Simulation summary

| Compound | Symmetry | Theory | Calculated band gap [eV] |
|---|---|---|---|
| AlIrMgLi | P4/nmm | r2SCAN meta-GGA | 0.00 |
| Ca₂TlAsTe₄ | Cm | HSE06 hybrid DFT | 1.06 |
| RuLiAs | P4/nmm | DFT (PBE) | 0.00 |
| MgAl4Sb5 | I-4 | r2SCAN+rVV10 | 0.00 |
| ZrHgLi₂F₈ | I4̄ | HSE06 hybrid DFT | 6.12 |
| Li4BaAl | R-3m | r2SCAN meta-GGA | 0.00 |
| ZnBe4Se5 | Imm2 | HSE06 hybrid DFT | 3.33 |
| CsGeBrCl₂ | Cm | HSE06 hybrid DFT | 1.74 |